Simulation summary

HSE06 gives monoclinic ordered MgYRh$_{2}$Sn$_{0.5}$Si$_{1.5}$ [Cm, No. 8] (remark: doubtful: it includes the strain energy of another functional's geometry) a ΔH$_{mix}$ relative to MgYRh$_{2}$Sn$_{2}$ (P$\bar{3}$m1) and MgYRh$_{2}$Si$_{2}$ (P$\bar{3}$m1) of 5.375 meV per atom.